Relaxed structures from a DFT study of the gas-phase protolysis MoCp2Cl2 + HCOOH → Mo(HCOO)Cp2Cl + HCl

They can include metastable forms and fragments. Learned potentials proposed many of the starting structures.

A free molecule (11 C, 1 Cl, 11 H, 1 Mo and 2 O atoms, singlet), relaxed in ωB97X-D3(BJ):
26
pbc="F F F"
Mo -0.178 -0.363 0.083
C -0.627 1.242 1.768
H -1.353 2.032 1.593
C -0.911 -0.074 2.213
H -1.896 -0.457 2.468
C 0.31 -0.83 2.226
H 0.427 -1.857 2.564
C 1.321 0.043 1.748
H 2.376 -0.209 1.666
C 0.735 1.316 1.433
H 1.234 2.181 1
C 1.341 -1.725 -0.925
H 1.787 -2.583 -0.426
C 0.214 -1.753 -1.79
H -0.417 -2.618 -1.978
C -0.033 -0.448 -2.26
H -0.889 -0.155 -2.863
C 0.94 0.437 -1.716
H 1.011 1.506 -1.904
C 1.814 -0.369 -0.919
H 2.721 -0.012 -0.44
Cl -1.766 -2.2 0.321
O -1.138 2.601 -0.975
C -2.024 1.76 -0.974
H -3.047 2.009 -1.344
O -1.954 0.528 -0.569

The reactants' complex (11 C, 2 Cl, 12 H, 1 Mo and 2 O atoms, singlet), relaxed in ωB97X-D3(BJ):
28
pbc="F F F"
Mo 0.352 0.661 -0.492
C -0.48 -0.792 -2.152
H 0.139 -1.592 -2.551
C -1.254 -0.858 -0.956
H -1.408 -1.729 -0.323
C -1.836 0.438 -0.78
H -2.552 0.701 -0.006
C -1.362 1.308 -1.82
H -1.621 2.354 -1.974
C -0.552 0.513 -2.675
H 0.006 0.876 -3.535
C 0.98 0.399 1.734
H 1.416 -0.54 2.063
C 1.671 1.484 1.109
H 2.737 1.524 0.896
C 0.715 2.507 0.795
H 0.928 3.458 0.312
C -0.55 2.012 1.168
H -1.495 2.535 1.03
C -0.387 0.707 1.743
H -1.171 0.035 2.088
Cl 2.066 -1.096 -0.651
Cl 1.955 1.835 -1.901
O -0.556 -2.467 1.898
C 0.06 -3.481 1.655
H -0.167 -4.455 2.134
O 1.068 -3.604 0.81
H 1.298 -2.732 0.38
